| Compound | Space group | Method | Result |
|---|---|---|---|
| Ba₂SiTe₂S₂ | P2₁/m, No. 11 | HSE06 | ε∞ 5.38; index of refraction 2.32; optical birefringence 0.100; normal-incidence reflectance below the band gap 0.158; clamped-ion polarisability 31.1 Å³ per formula unit |
| zero-dimensional perovskite Cs4PbBr6 | R-3c | r2SCAN and r2SCAN+rVV10 | ε∞ 3.01; vibrational part of the static dielectric constant 4.11; index of refraction 1.74; optical birefringence 0.011; normal-incidence reflectance below the band gap 0.072; clamped-ion polarisability 44.1 Å³ per formula unit |
| BaSrAuSb | F-43m, No. 216 | HSE06 | ε∞ 16.4; index of refraction 4.06; optical birefringence 0.000; normal-incidence reflectance below the band gap 0.365; clamped-ion polarisability 25.9 Å³ per formula unit |
| MgRh₂Se₄ | Fd-3m, No. 227 | r²SCAN | ε∞ 12.3; vibrational part of the static dielectric constant 1.11; index of refraction 3.51; optical birefringence 0.000; normal-incidence reflectance below the band gap 0.309; clamped-ion polarisability 28.2 Å³ per formula unit |
| RbCu₂I₃ | Cmcm, No. 63 | HSE06 | ε∞ 3.93; index of refraction 1.98; optical birefringence 0.019; normal-incidence reflectance below the band gap 0.109; clamped-ion polarisability 23.4 Å³ per formula unit |
| CsCu₂Br₃ | Cmcm, No. 63 | HSE06 | ε∞ 3.49; index of refraction 1.87; optical birefringence 0.066; normal-incidence reflectance below the band gap 0.091; clamped-ion polarisability 18.1 Å³ per formula unit |
| CaSeO₄·2H₂O | C2/c, No. 15 | r2SCAN and r2SCAN+rVV10 | ε∞ 2.56; vibrational part of the static dielectric constant 3.65; index of refraction 1.60; optical birefringence 0.029; normal-incidence reflectance below the band gap 0.053; clamped-ion polarisability 10.5 Å³ per formula unit |
| K₂CrOF₅ | Cmcm, No. 63 | HSE06 | ε∞ 2.20; index of refraction 1.48; optical birefringence 0.054; normal-incidence reflectance below the band gap 0.038; clamped-ion polarisability 9.22 Å³ per formula unit |